DFT results

Within r²SCAN, the (010) face of Bi1 In1 Mg1 [No. 62] (10.0 Å film) is found to have a surface energy of 0.43 J/m2.
Within WC, the (100) face of As1 Cu1 Ga2 Te2 [No. 119] (8.3 Å film) (remark: doubtful: it includes the strain energy of another functional's geometry) is found to have a surface energy of 0.56 J/m2.
Within r²SCAN, the (100) face of Ni1 Pd2 [No. 139] (5.4 Å film) is found to have a surface energy of 1.80 J/m2.
The (112̄0) face of Al1 Ga4 P1 Sb4 [No. 160] (8.5 Å film) was studied in LDA (remark: doubtful: it includes the strain energy of another functional's geometry), where its surface energy equals 0.62 J/m2.
The (010) face of Nb1 Ni1 P1 Zr1 [No. 11] (3.6 Å film) was studied in HSE06 (remark: doubtful: it includes the strain energy of another functional's geometry), where its surface energy equals 2.33 J/m2.
Within r²SCAN, the (112̄0) face of Co1 Cu1 Ru2 [No. 187] (3.9 Å film) is found to have a surface energy of 2.46 J/m2.
Within LDA, the (110) face of Co1 Ni4 Rh4 [No. 139] (10.8 Å film) (remark: doubtful: it includes the strain energy of another functional's geometry) is found to have a surface energy of 2.91 J/m2.
Within PET-MAD-S 1.6 (machine-learned potential), the (101̄0) face of Ge1 Pt2 Sr1 [No. 194] (11.3 Å film) is found to have a surface energy of 1.40 J/m2.
The (100) face of F1 Se1 Zn1 [No. 5] (13.6 Å film) was studied in r2SCAN+D3(BJ)-ATM (remark: doubtful: it includes the strain energy of another functional's geometry), where its surface energy equals 0.40 J/m2.
Within SevenNet-l3i5 (machine-learned potential), the (100) face of Cu3 Ni2 Y2 [No. 12] (4.4 Å film) is found to have a surface energy of 0.95 J/m2.
The (010) face of Ge1 Pt1 Yb1 [No. 62] (8.7 Å film) was studied in HISS (remark: doubtful: it includes the strain energy of another functional's geometry), where its surface energy equals 1.14 J/m2.
The (110) surface of TiNb [P4/nmm] (6.9 Å film) was studied in r²SCAN, where its surface energy equals 2.04 J/m2.
The (101̄0) face of F6 Rh1 Zn1 [No. 148] (7.2 Å film) was studied in GGA-PBEsol, where its surface energy equals 0.72 J/m2.
The (311) face of B6 Ba1 [No. 221] (6.4 Å film) was studied in HSE12s (remark: doubtful: it includes the strain energy of another functional's geometry), where its surface energy equals 2.47 J/m2.
Within GGA-PBEsol, the (10-10) surface of CsVI3 [P63/mmc] (13.8 Å film) (remark: not the ground state) is found to have a surface energy of 0.08 J/m2.
The (001) face of N4 Ta1 Zr4 [No. 87] (4.6 Å film) was studied in GGA-PBEsol, where its surface energy equals 1.77 J/m2.
The (010) face of Pt3 S4 Te2 [No. 12] (11.3 Å film) was studied in HSE06 (remark: doubtful: it includes the strain energy of another functional's geometry), where its surface energy equals 0.84 J/m2.
The (110) face of In1 Mg1 Ni1 Rh1 [No. 216] (6.6 Å film) was studied in HSE06 (remark: doubtful: it includes the strain energy of another functional's geometry), where its surface energy equals 1.35 J/m2.
The (100) face of Cu1 Nb2 [No. 129] (8.1 Å film) was studied in PET-OMat-S (machine-learned potential), where its surface energy equals 2.14 J/m2.
Within HISS+SOC, the (100) surface of Pb5S3SeTe [Imm2] (8.5 Å film) (remark: doubtful: it includes the strain energy of another functional's geometry) is found to have a surface energy of 0.19 J/m2.
The (112̄0) face of Cl6 Ir1 Na1 Rb2 [No. 164] (10.5 Å film) was studied in BLYP (remark: doubtful: it includes the strain energy of another functional's geometry), where its surface energy equals 0.15 J/m2.
The (100) face of Ni4 Pt5 [No. 12] (8.0 Å film) was studied in r²SCAN, where its surface energy equals 1.96 J/m2.
Within GGA-PBEsol, the (101) surface of Hf3Zn2 [P4/mmm] (6.3 Å film) is found to have a surface energy of 2.05 J/m2.
The (100) face of Al2 Pd8 Sb1 [No. 12] (13.2 Å film) was studied in r2SCAN+SOC (remark: doubtful: it includes the strain energy of another functional's geometry), where its surface energy equals 1.64 J/m2.